Simulation summary

With HSE06 hybrid DFT, we obtain for Zn2CdSe2Te (space group Cmc2_1) a computed energy gap of 2.00 eV.